{"compound": "Ba2 Np1 O6 Zn1", "space_group": "Fm-3m, cubic", "method": "r2SCAN+U", "mean atomic volume [Å³ per atom]": 14.6}
{"compound": "C1 N2 Na1 Nb2", "space_group": "P6_3/mmc, hexagonal", "method": "r²SCAN", "magnetic moment [μB/atom]": 0.00}
{"compound": "zirconium tritelluride (ZrTe3)", "space_group": "Cmcm, orthorhombic", "system": "(0 6 1) facet", "method": "r2SCAN+D4", "electron work function [eV]": 5.04}
{"compound": "CsAu5Ga8", "space_group": "Cmmm", "method": "r2SCAN+rVV10", "ΔHf [eV per atom]": -0.22}
{"compound": "Hf2 Ni1", "space_group": "I4/mcm, tetragonal", "system": "(1 1 1) facet, no spin", "method": "r²SCAN", "electron work function [eV]": 3.81}
{"compound": "Cu1 Hf1 Rb1 S3", "space_group": "Cmcm, orthorhombic", "method": "r2SCAN+rVV10", "shear modulus [GPa]": 33, "modulus of elasticity in tension [GPa]": 80}
{"compound": "Li1 Na1 S3 Sc1 Se1 Y1", "space_group": "R3m, rhombohedral", "system": "(01-18) facet", "method": "r²SCAN", "γ_surf [J m⁻²]": 0.48}
{"compound": "zinc hexafluorogermanate (ZnGeF6)", "space_group": "R-3, rhombohedral", "method": "r²SCAN", "magnetic moment [μB/atom]": 0.00}